Calculated properties

Si(100)-(2×1)-H phase with all dimers doubly occupied as H–Si–Si–H, band of the rock of CH3 bonded to C (mixed with the motion of the slab's own bonds; skeletal bend at Mo bonded to three N and Si; the 5th highest in wavenumber of 5 such; one mode per cell) at the reacting site after the step Si-H* + Mo(NtBu)2(NMe2)2 → Si-Mo(NtBu)2(NMe2)* + HNMe2, simulation cell of 1.2 nm² by rev-vdW-DF2 (remark: not checked against measurements; the product may have lower forms; less sure, as it couples to atoms that were held) => IR intensity per cell with the field normal to the surface 0.2 km/mol
Ge(100)-(2×1):H,SH (one of each per dimer, SH at the same end of every dimer in a row), band of the rock of CH3 bonded to Si (mixed with the antisymmetric Si-C stretch of CH3 bonded to Si; the 3rd highest in wavenumber of 3 such; 3 modes per cell) at the reacting site after the step S-H* + SiMe3(NMe2) → S-SiMe3* + HNMe2, simulation cell of 1.3 nm² by DFT (PBEsol) (remark: not checked against measurements; the product may have lower forms) => IR intensity per cell with the field normal to the surface 0.0 km/mol
a-InGaZnO$_{4}$ terminated by OH at an areal density of 6.9 nm⁻², band of the antisymmetric C-H stretch of CH3 bonded to Al (4 modes per cell) at the reacting site after the step O-H* + AlMe3 → O-AlMe2* + CH4, simulation cell of 1.2 nm² by DFT (PBEsol) (remark: not checked against measurements; one small patch, and a learned potential made the glass; the product may have lower forms; rough, from few k-points) => per-cell infrared absorption intensity summed over x and y in the surface plane 73 km/mol
a-SiO$_{2}$ terminated by OH at an areal density of 4.1 nm⁻², band of the N-C stretch of CH2 bonded to C and N (mixed with the N-C stretch of CH3 bonded to N; 2 modes per cell) at the reacting site after the step O-H* + O-Hf(NEtMe)3* → (O)2Hf(NEtMe)2* + HNEtMe (earlier: Hf(NEtMe)4 binds at O-H and loses NEtMe as HNEtMe), simulation cell of 1.5 nm² by r²SCAN+rVV10 (remark: not checked against measurements; one small patch, and a learned potential made the glass; the product may have lower forms) => IR intensity per cell with the field normal to the surface 8.6 km/mol
aminated monoclinic-phase HfO$_{2}$(001) surface with 3.8 nm⁻² bridging NH$_{2}$ plus 3.8 nm⁻² bridging OH, band of the wag of NH2 bonded to two Hf (mixed with the Mo-O stretch of O bonded to Hf and Mo; one mode per cell) at the reacting site after the step N-H* + MoO2Cl2 → N-MoO2Cl* + HCl, simulation cell of 1.1 nm² by DFT (PBEsol) (remark: not checked against measurements; the product may have lower forms) => IR intensity per cell with the field normal to the surface 14 km/mol
β-phase Si$_{3}$N$_{4}$ (0001) surface with areal densities of 6.0 NH$_{2}$/nm² and 6.0 NH/nm², band of the scissor of NH2 bonded to Hf (mixed with the scissor of NH2 bonded to Si; one mode per cell) at the reacting site before the step N-Hf(NH2)(NMe2)2* + NH3 → N-Hf(NH2)2(NMe2)* + HNMe2 (earlier: Hf(NMe2)4 binds at N-H and loses NMe2 as HNMe2, then NH3 replaces the grafted group's NMe2 with NH2, releasing HNMe2), simulation cell of 1.5 nm² by DFT (PBEsol) (remark: not checked against measurements) => IR intensity per cell with the field normal to the surface 4.8 km/mol
bare Al(111), band of the C-C stretch of CH bonded to two C (mixed with the bend of CH bonded to two C; the 3rd highest in wavenumber of 4 such; one mode per cell) at the reacting site after the step RuCp2 → Ru(C5H5)* + C5H5*, 1.1 nm² cell by rev-vdW-DF2 (remark: not checked against measurements; the product may have lower forms) => IR intensity per cell with the field normal to the surface 0.2 km/mol
Ru(0001) (clean), band of the C-H stretch of CH3 bonded to N (the 5th highest in wavenumber of 7 such; 2 modes per cell) at the reacting site after the step Ta(NMe2)5 → Ta(NMe2)4* + NMe2*, simulation cell of 1.0 nm² by rev-vdW-DF2 (remark: not checked against measurements; the product may have lower forms) => IR intensity per cell with the field normal to the surface 0.6 km/mol
Cu(111) (clean), band of the bend of CH bonded to two C and Cu (the 5th highest in wavenumber of 8 such; one mode per cell) at the reacting site after the step RuCp2 → Ru(C5H5)* + C5H5*, simulation cell of 0.9 nm² by r²SCAN+rVV10 (remark: not checked against measurements; the product may have lower forms) => IR intensity per cell with the field normal to the surface 0.0 km/mol
W(110) (clean), band of the antisymmetric W-O stretch of O bonded to three W (2 modes per cell) at the reacting site after the step MoO2Cl2 → MoOCl2* + O*, simulation cell of 1.1 nm² by rev-vdW-DF2 (remark: not checked against measurements; the product may have lower forms) => IR intensity per cell with the field normal to the surface 0.4 km/mol
otherwise clean Si0.75Ge0.25(001)-2×1, band of the bend of SiH bonded to Ge and two Si (mixed with the bend of SiH bonded to three Si; 2 modes per cell) at the reacting site before the step H* + H* → H2(g) (at the two atoms of one dimer (Si-H and Si-H)), simulation cell of 2.4 nm² by DFT (PBEsol) (remark: not checked against measurements; rough, from few k-points) => per-cell infrared absorption intensity summed over x and y in the surface plane 280 km/mol
Mo(110) (clean), band of the bend of SiH bonded to three Mo (the higher in wavenumber of 2 such; 2 modes per cell) at the reacting site after the step Si2H6 → SiH3* + SiH3*, simulation cell of 1.1 nm² by rev-vdW-DF2 (remark: not checked against measurements; the product may have lower forms) => IR intensity per cell with the field normal to the surface 0.0 km/mol
bare AlN(10-10), band of the antisymmetric C-H stretch of CH3 bonded to N (mixed with the C-H stretch of CH3 bonded to N; the 3rd highest in wavenumber of 3 such; 2 modes per cell) at the reacting site after the step Hf(NMe2)4 → Hf(NMe2)3* + NMe2*, 0.9 nm² cell by r²SCAN+rVV10 (remark: not checked against measurements; the product may have lower forms) => IR intensity per cell with the field normal to the surface 37 km/mol
Rh(111) (clean), band of the O-C stretch of CH3 bonded to O (one mode per cell) at the reacting site before the step OMe* → O* + CH3* (earlier: OMe is adsorbed alone), simulation cell of 1.0 nm² by DFT (PBEsol) (remark: not checked against measurements) => IR intensity per cell with the field normal to the surface 46 km/mol
H-terminated 4H-SiC(0001) (one H per surface Si atom), band of the symmetric N-C stretch of CH3 bonded to N (mixed with the rock of CH3 bonded to N; 3 modes per cell) at the reacting site after the step Si-H* + Hf(NMe2)4 → Si-Hf(NMe2)3* + HNMe2, simulation cell of 1.0 nm² by r²SCAN+rVV10 (remark: not checked against measurements; the product may have lower forms) => IR intensity per cell with the field normal to the surface 14 km/mol